Within HSE06, a regular C-C bond with added S near the interface of SiO2 on the polar faces of 4H-SiC (model 4) (1.1 Å into the 4H-SiC from interface 1, the Si face, (0001), of 4H-SiC against SiO2) (remark: one site in one model; the defect moves or rebonds away from this site) is found to have an integrated spin density in charge state +1 of 1 μ_B, a nearest-neighbor distance of the S atom, to C, charge state +1 of 1.715 angstrom, a partial charge of the sulfur atom from intrinsic atomic orbitals, charge state +1 of 0.70 e and a largest local magnetic moment by Hirshfeld analysis, on S, charge state +1 of 0.48 μ_B.